hybrid DFT (HSE06) predicts that P-on-In defect near the interface of Al2O3 on an In-terminated InP(001) substrate (IF 1, upper cation-terminated (001) InP face against Al2O3, depth 0.4 Å in InP, NN: 3 O, 2 P) (remark: one site in one model; a metastable level; a charge may be bound only by the small cell; this method missed its lab check) has a vertical charge transition level above the InP VBM (charge +1 → 0) of 1.09 eV, a Franck-Condon relaxation energy in charge state 0 after the vertical transition from +1 of 0.54 eV, a vertical charge transition level above the InP VBM (charge 0 → +1) of 0.14 eV, a Franck-Condon relaxation energy in charge state +1 after the vertical transition from 0 of 0.42 eV and a 1D configuration coordinate offset ΔQ, charge states +1/0 of 4.5 amu^½ Å.